DFT results

With r²SCAN, we obtain for Cu(001) in Fm-3m (3.6 Å film) a surface energy γ of 1.76 J m-2. Experimentally, Cu (Fm-3m) has a mean surface energy of 1.67 J/m².
With r²SCAN, we obtain for La2Rh2Cd(100) in P4/mbm (7.6 Å film) (remark: doubtful: it includes the strain energy of another functional's geometry) a surface energy γ of 0.96 J m-2.
Calculations on the (111) surface of Cu2O in Pn-3m (9.8 Å film) with GGA-PBE (remark: doubtful: it includes the strain energy of another functional's geometry) yield a surface energy γ of 0.68 J m-2.
Calculations on TiAl(100) in P4/nmm (9.8 Å film) with PET-OMat-S (machine-learned potential) yield a surface energy γ of 1.56 J m-2.
Calculations on NbRu3Al2(010) in Cmmm (19.1 Å film) with GGA-PBEsol yield a surface energy γ of 2.42 J m-2.
With r²SCAN, we obtain for NaBeAs(11-20) in P6_3/mmc (3.8 Å film) a surface energy γ of 0.80 J m-2.
Calculations on TiNbC2(11-20) in R-3m (9.3 Å film) with LDA (remark: doubtful: it includes the strain energy of another functional's geometry) yield a surface energy γ of 3.85 J m-2.
With GGA-PBEsol, we obtain for Hf2GeSi3(100) in C2 (6.6 Å film) a surface energy γ of 1.93 J m-2.
Calculations on Si2CGe(11-20) in R3m (8.4 Å film) with GGA-PBEsol yield a surface energy γ of 0.63 J m-2.
Calculations on In(110) in Im-3m (13.5 Å film) with MS2 (remark: doubtful: it includes the strain energy of another functional's geometry) yield a surface energy γ of 0.49 J m-2. As measured, In (I4/mmm) has a mean surface energy of 0.63 J/m² (generally measured just below the melting point).
With GGA-PBEsol, we obtain for the (110) surface of TiTaO4 in I41md (7.1 Å film) a surface energy γ of 1.02 J m-2.
With revPBE, we obtain for Cd3SSeTe(11-20) in P3m1 (4.3 Å film) (remark: doubtful: it includes the strain energy of another functional's geometry) a surface energy γ of 0.13 J m-2.
With GGA-PBE, we obtain for VReSi4(100) in C2/m (15.4 Å film) a surface energy γ of 2.32 J m-2.
Calculations on the (11-20) surface of SnGeSTe in R3m (6.2 Å film) with PET-OMAD-S (machine-learned potential) yield a surface energy γ of 0.46 J m-2.
Calculations on the (10-10) surface of wurtzite InAs in P63mc (3.7 Å film) with r2SCAN+rVV10 (remark: doubtful: it includes the strain energy of another functional's geometry) yield a surface energy γ of 0.52 J m-2. As measured, InAs (F-43m) has a surface energy of 0.43 J/m² (single crystal, (110) face, indentation).
With r²SCAN, we obtain for HfTiSi2(110) in P2_1/m (12.0 Å film) (remark: doubtful: it includes the strain energy of another functional's geometry) a surface energy γ of 2.20 J m-2.
With PET-MAD-S 1.6 (machine-learned potential), we obtain for NbSiC2(11-20) in R3m (4.8 Å film) a surface energy γ of 2.08 J m-2.
With MACE-MPA-0 (machine-learned potential), we obtain for gamma-TeO2(010) (10.2 Å film) a surface energy γ of 0.32 J m-2.
With SevenNet-l3i5 (machine-learned potential), we obtain for Ta3CN2(010) in Amm2 (13.7 Å film) a surface energy γ of 2.47 J m-2.
With RPBE, we obtain for KMgAs(100) in P4/nmm (4.6 Å film) (remark: doubtful: it includes the strain energy of another functional's geometry) a surface energy γ of 0.43 J m-2.
Calculations on Fe(111) in Fm-3m (5.9 Å film) with LDA (remark: doubtful) yield a surface energy γ of 3.24 J m-2. Measurements on Fe (Im-3m) find a mean surface energy of 2 J/m² (rounded value).
With GGA-PBEsol, we obtain for HfTiO4(001) in C2/m (14.4 Å film) a surface energy γ of 1.47 J m-2.
With PBEsol+U, we obtain for the (010) surface of ScCu2InO4 in C2/m (8.1 Å film) (remark: doubtful: it includes the strain energy of another functional's geometry) a surface energy γ of 1.15 J m-2.
With SevenNet-0 (machine-learned potential), we obtain for Co2Pd(100) in Immm (3.9 Å film) a surface energy γ of 2.19 J m-2.
Calculations on AlGaN2(100) in P-4m2 (14.1 Å film) with PBE+D3(BJ) (remark: doubtful: it includes the strain energy of another functional's geometry) yield a surface energy γ of 2.44 J m-2.
With r²SCAN, we obtain for Cd5S4Se(11-20) in R3m (6.2 Å film) a surface energy γ of 0.47 J m-2.
With PET-OMAD-S (machine-learned potential), we obtain for fluorite-type ScH2(110) in Fm-3m (5.0 Å film) a surface energy γ of 1.35 J m-2.
Calculations on Sc2GaN3(10-10) in P-3m1 (5.5 Å film) with GGA-PBE yield a surface energy γ of 1.80 J m-2.
With LDA, we obtain for HfZrC2(110) in P4/mmm (7.0 Å film) (remark: doubtful: it includes the strain energy of another functional's geometry) a surface energy γ of 2.16 J m-2.
Calculations on ZnSeO4(001) in P2/c (4.8 Å film) with GGA-PBE (remark: doubtful: the cells may differ in a second way, such as a distortion that only some of them made, so their differences needn't come from the stated change) yield a surface energy γ of -0.40 J m-2.
With PET-MAD-S 1.6 (machine-learned potential), we obtain for NaAgCo2O4(010) in C2/m (4.3 Å film) a surface energy γ of 1.78 J m-2.
Calculations on CrSi2(110) in I4/mmm (6.5 Å film) with GGA-PBEsol (remark: doubtful) yield a surface energy γ of 2.30 J m-2.